Calculated properties

aqueous [Fe(C4H4O6)(H2O)3], octahedral, quintet, ligand bound by 1 alcohol OH and 2 carboxyl O, protonated at alcohol O and coordinated alcohol O; ligand, in any protonation state: L-tartrate | B3LYP-D4/C-PCM with 12 explicit outer waters | average distance from iron to the coordinated carboxyl oxygen 2.154 Å | mean bond length from Fe to the ligand's alcohol OH 2.186 Å | mean iron–oxygen distance for inner-sphere water ligands 2.128 Å | hydrogen-bond number NHB (donor: solute, acceptor: outer waters) 7 | total number of HBs accepted from the outer solvating waters 5
aqueous [Fe(C7H3NO4)(H2O)3]⁺, octahedral, sextet, ligand bound by 2 carboxyl O and 1 ring N; ligand, in any protonation state: dipicolinate | B3LYP-D4/C-PCM with 12 explicit outer waters (remark: a structure keeps a stray imaginary mode) | average distance from iron to the coordinated carboxyl oxygen 2.046 Å | average Fe–N bond distance to the ligand ring 2.093 Å | mean iron–oxygen distance for inner-sphere water ligands 2.036 Å | hydrogen-bond number NHB (donor: solute, acceptor: outer waters) 6 | total number of HBs accepted from the outer solvating waters 4